compound  symmetry  functional  volume [Å³/atom]
orthorhombic PdPt2Ni  #47  PBE  14
trigonal MgI2O6  #143  PBE+D3(BJ)  14